Simulation summary

| formula | symmetry | functional | result |
|---|---|---|---|
| orthorhombic AlGa2N3 | C222, no. 21 | PBEsol | atomic volume 11.1 Å^3/atom |
| rhombohedral InGeSb | R3m, no. 160 | PET-OMAD-S (machine-learned potential) | second-order elastic constant C44 23.84 GPa; polycrystalline Poisson's ratio ν (Hill average) 0.307; longitudinal sound velocity vl (polycrystalline) 3.110 km s⁻¹; speed of sound (shear waves, polycrystal) 1.641 km s⁻¹; Debye temperature from elastic wave velocities 185.1 K |